First-principles data

## O guest atoms at the symmetric (10-11)[1-210] tilt boundary of hcp Ru, interstitially segregated, 7.6 solute atoms per square nanometre
r²SCAN results
smallest distance between an oxygen atom and any ruthenium atom: 1.97 Å
net Bader charge of the O solute atom: -0.98 e
Δδ_n (normal expansion, relative to clean GB): 0.57 Å

## gas-phase dissociative electron attachment e⁻ + HfCl(NMe2)2 → HfCl(NMe2)⁻ + NMe2
PBE0-D3(BJ)//ωB97X-D3(BJ) results
remark: not checked against measurements
0 K thermochemical limit for the reaction: 3.30 eV

## bare Mo(110), ordered monolayer of the carboxylic acid C9H18O2 (R-COOH → RCOO* + ½ H2, R = octyl), 4.77 molecules per nm², 1 per cell
optB88-vdW on rev-vdW-DF2 geometries results
remark: this kind of calculation missed its lab check; such changes were mostly too negative; noisy by about 0.05 eV; a carboxylate has bent over, and binds through its carbon too
work function change upon coating: -0.84 eV

## SiC in F-43m, cubic, substitutional Bi on the Si sublattice at an anti-phase boundary on (110), translated along the interface relative to the ideal geometry, total charge +1
PBEsol on r2SCAN geometries results
remark: not checked against measurements; the reference site may not be converged
ΔE_seg (site adjacent to the fault plane, nearest position, negative = segregation favored): -0.758 eV